{"compound": "Sc2RhIr", "space_group": "Fm-3m", "method": "r²SCAN", "heat of formation [eV/atom]": -1.11}
{"compound": "AgAuGaAlTe4", "space_group": "I-4", "system": "temperature: 600, bands: hse06, carriers: holes, doping: 19", "method": "perturbation theory (r²SCAN)", "high-frequency dielectric constant ε_∞ used in the AMSET calculation": 10.6}
{"compound": "Ni2MnCl6", "space_group": "P-3m1", "system": "(0001) surface", "method": "r²SCAN+U+rVV10", "surface formation energy [J/m²]": 0.12}
{"compound": "Cs3TaNb2O6F6", "space_group": "Pc", "method": "r²SCAN, of the electrons alone, at long wavelengths", "double refraction": 0.304, "refraction index": 1.830}
{"compound": "TlGaO2", "space_group": "I-42d", "method": "r²SCAN", "crystallographic density D_x [g/cm³]": 7.95, "ΔE vs. competing phases [meV per atom]": 26, "cohesive energy [eV/atom]": 4.20}
{"compound": "PtSiS", "space_group": "Pca2_1", "system": "temperature: 300", "method": "Boltzmann equation in r²SCAN+rVV10", "direction-averaged lattice thermal conductivity κ_L at 300 K from dispersion-corrected r2SCAN [W/m-K]": 37.1, "r2SCAN BTE phonon thermal conductivity κ_ph in the direction of poorest heat conduction at 300 K [W/m-K]": 28.92, "lattice thermal conductivity anisotropy ratio κ_max/κ_min at 300 K (BTE, r2SCAN)": 1.48, "average relative linewidth ⟨Γ/ω⟩ at 300 K from the r2SCAN phonon Boltzmann equation [%]": 0.21, "Wigner coherence term as a fraction of the total lattice thermal conductivity at 300 K (r2SCAN, Boltzmann transport) [%]": 0.14}
{"compound": "indium beta-alumina (InAl11O17)", "method": "HSE", "calculated E_g^dir [eV]": 4.80, "bandgap calculated with spin–orbit coupling (SOC) [eV]": 4.72, "crystallographic density D_x [g/cm³]": 3.67, "ΔE vs. competing phases [meV per atom]": 29}
{"compound": "ordered Ga0.5Al1.5O3", "space_group": "P-1", "method": "Boltzmann equation in r²SCAN", "Wigner coherence term as a fraction of the total lattice thermal conductivity at 300 K (r2SCAN, Boltzmann transport) [%]": 2.59, "lattice thermal conductivity anisotropy ratio κ_max/κ_min at 300 K (BTE, r2SCAN)": 1.26, "r2SCAN BTE phonon thermal conductivity κ_ph in the direction of poorest heat conduction at 300 K [W/m-K]": 19.35, "average relative linewidth ⟨Γ/ω⟩ at 300 K from the r2SCAN phonon Boltzmann equation [%]": 0.82, "orientation-averaged phonon thermal conductivity at 300 K from r²SCAN Boltzmann transport calculations [W/m-K]": 22.18, "direction-averaged κ_L (r2SCAN, 300 K, 20 nm grains) [W/m-K]": 6.7}
{"compound": "Cu2CoAlO4", "space_group": "P-3m1", "method": "r²SCAN", "heat of formation [eV/atom]": -1.70}
{"compound": "potassium dithioferrate (KFeS2)", "space_group": "C2/c", "method": "r²SCAN", "mean atomic volume [Å³ per atom]": 24.5}
{"compound": "LuC(311) surface", "space_group": "Fm-3m", "method": "r²SCAN", "surface formation energy [J/m²]": 1.21}
{"compound": "Ba2AgBi", "space_group": "Amm2", "method": "r²SCAN+rVV10", "mean atomic volume [Å³ per atom]": 38.5}
{"compound": "CrFeAl4", "space_group": "P4/mmm", "method": "r²SCAN", "magnetization M [μB/atom]": 0.00}
{"compound": "FeNi2Pt", "space_group": "P4_2/mmc", "method": "r²SCAN", "mean atomic volume [Å³ per atom]": 12.2}
{"compound": "Y3ScO6", "space_group": "R-3", "system": "temperature: 300", "method": "HSE", "lattice thermal conductivity along the most conductive direction at 300 K from the Boltzmann transport equation with HSE06 [W/m-K]": 12.62, "isotropic average of κ_l at 300 K in the absence of isotopic disorder (HSE06 Boltzmann transport calculation) [W/m-K]": 12.22, "four-phonon scattering fraction for heat-carrying phonons at 300 K (BTE, HSE06) [%]": 2.0, "phonon mean free path at 50% cumulative lattice thermal conductivity at 300 K (BTE, HSE06) [nm]": 93.6, "a-axis lattice thermal conductivity at 300 K (BTE, HSE06) [W/m-K]": 12.62, "lattice contribution to the thermal conductivity along b at 300 K (Boltzmann transport, HSE06 hybrid functional) [W/m-K]": 12.62}
{"compound": "ordered CuIn1.5Al0.5", "space_group": "P4/mmm", "method": "r²SCAN", "crystallographic density D_x [g/cm³]": 7.36, "ΔE vs. competing phases [meV per atom]": 107, "cohesive energy [eV/atom]": 3.11, "electronic DOS g(E_F) [per eV per atom]": 0.30}
{"compound": "Hf8C4N3", "space_group": "C2/m", "method": "r²SCAN, for the best-conducting or the mean polarisation", "remark": "above a zero of ε1 at 1.69 eV that is too damped to count", "lowest plasmon resonance energy (max-conductivity or avg. polarization) [eV]": 21.24}
{"compound": "K2SnNb3O9", "space_group": "P3m1", "method": "G0W0 from r²SCAN", "band narrowing at E_F from r2SCAN to G0W0 [%]": 5, "G0W0 occupied bandwidth (r2SCAN starting point) [eV]": 0.43, "quasiparticle residue Z_F at the Fermi surface in G₀W₀ starting from r2SCAN": 0.62}
{"compound": "Ga19P7Se13", "space_group": "Cm", "system": "wavelength: 2090", "method": "at 2090 nm, r²SCAN carried to HSE06's gap by Miller's rule", "largest effective NLO coefficient among phase-matching directions at 2090 nm [pm/V]": 0.00, "nonlinear optical figure of merit d²/n³ for phase matching at 2090 nm [pm²/V²]": 0.00, "Kurtz–Perry effective NLO coefficient d_KP at a fundamental wavelength of 2090 nm [pm/V]": 49.21, "max. d_SHG (all polarizations parallel, λ = 2090 nm) [pm/V]": 103.71}
{"compound": "Li3TlF6", "space_group": "R3", "system": "gap: G0W0", "method": "G0W0 from r²SCAN", "calculated G0W0 direct quasiparticle gap [eV]": 7.02}
{"compound": "FePtO2", "space_group": "R-3m", "method": "r²SCAN+U", "rigidity modulus [GPa]": 78, "modulus of elasticity in tension [GPa]": 208}
{"compound": "brownmillerite dicalcium aluminate(110) surface", "system": "alternative termination", "method": "r²SCAN", "remark": "may be polar", "surface formation energy [J/m²]": 2.32}
{"compound": "La3Cu3Sb4", "space_group": "I-43d", "method": "derived from AMSET without the carriers' screening of phonons (r²SCAN's bands fitted to HSE06's, with spin-orbit coupling), and from the phonons' Boltzmann equation (r²SCAN)", "zT_max (n-type, 300 K, calculated κ_lat)": 0.24}
{"compound": "LaYBeSiO6", "space_group": "P4/nmm", "method": "HSE", "calculated band gap [eV]": 4.35}